{"compound": "Li4SrP2", "space_group": "R-3m", "method": "r2SCAN meta-GGA", "minimum Li–P interatomic distance [Å]": 2.48, "minimum Sr–P interatomic distance [Å]": 3.22}
{"compound": "SrBiF7", "space_group": "P2_1/m, no. 11", "method": "r2SCAN meta-GGA", "minimum Bi–F interatomic distance [Å]": 2.02, "minimum Sr–F interatomic distance [Å]": 2.47}